[DFT-r2SCAN] amorphous Ga-Zn mixed oxide with a molar Ga-to-Zn ratio of 2:1, O atom (bonded to 2 Ga and 1 Zn; 3.11 Å from the defect) at an O vacancy holding one H (charge +1; as H on metal; the missing O was bonded to 2 Ga and 1 Zn; nearest metals Ga at 2.1 Å, Zn at 2.4 Å, Ga at 2.5 Å, Ga at 2.6 Å and Zn at 3.2 Å) (remark: not checked against measurements; a learned potential made the glass; without the cell's charged background, about 0.2 eV higher per unit of positive charge; with the core hole its sign may differ): initial-state O 1s core-level binding energy shift relative to the O average in the defect-free film = 0.42 eV, initial-state O 1s core-level shift (CLS) from the same atom's binding energy in the pristine structure = 0.34 eV